First-principles data

## ilmenite zinc metastannate
PBEsol+D3 results
hole mass (harmonic mean over directions): 2.204 m_e

## rhombohedral Ta5Si2C7 (R3m, no. 160)
r²SCAN+rVV10 results
formation energy: 0.69 eV per atom

## Re3Si (Fm-3m)
SevenNet-l3i5 (machine-learned potential) results
longitudinal speed of sound in a polycrystal: 4.495 km/s
transverse speed of sound in a polycrystal: 1.817 km/s
elastic Debye temperature: 252.8 K

## tetragonal PrCuAl3 (I4mm, no. 107)
PBEsol results
density: 5.125 g/cm³
mean distance to the nearest neighbour: 2.538 Å
lattice constant a: 4.183 Å
lattice constant c: 10.57 Å
mean distance from the Cu site to its 5 nearest neighbours: 2.417 Å